Calculated properties

## single Se atom on free-standing 1L h-BN with a one-ring hexavacancy, where it lands
r²SCAN+rVV10 results
distance from the sheet's mid-plane: 0.01 Å
Bader charge of Se: -0.10 e
magnetic moment in the PAW sphere of Se: 0.00 μB
shortest distance from the guest Se to the sheet's B: 1.99 Å
shortest distance from the guest Se to the sheet's N: 1.99 Å
largest displacement of an atom of the sheet: 0.32 Å

## transition-state structure for H diffusing into NiAl(100) (Al termination), the most weakly bound atom of an adsorbed layer of 10.6 H atoms/nm² (7 per cell), with the others left on the surface, between its most stable site on the surface and that up to 2.15 Å deep
rev-vdW-DF2 results
height of H above the clean surface's top atoms: -0.08 Å
distance from H to the nearest Ni: 1.57 Å
distance from H to the nearest Al: 1.80 Å
distance from H to the nearest other H of the layer: 2.50 Å
Bader charge of H: -0.65 e

## reaction Rh(Me-amd)(CO)2* → Rh(CO)2* + Me-amd* on Rh(111) precovered with 1.9 Me-amd per nm², 1.57 nm² cell, Me-amd: N,N'-dimethylacetamidinate
harmonic transition-state theory on rev-vdW-DF2 results
remark: this method missed its lab check on clean surfaces' barriers; the saddle has no imaginary mode on a rigid slab; the saddle is mainly another motion than the bond's breaking; may be too fast, as any rise to the separated fragments isn't counted
log10 of the forward rate constant in s⁻¹ (200 °C): 11.6
log10 of the forward rate constant in s⁻¹ (300 °C): 11.8
log10 of the forward rate constant in s⁻¹ (400 °C): 11.9
log10 of the reaction probability per collision from the gas (300 °C, if the layer doesn't block it): 0.0

## gas-phase dissociation Mg(EtCp)(NH2) → Mg(EtCp) + NH2
B2GP-PLYP-D3(BJ)//ωB97X-D3(BJ) results
remark: not checked against measurements
bond dissociation energy at 0 K: 3.55 eV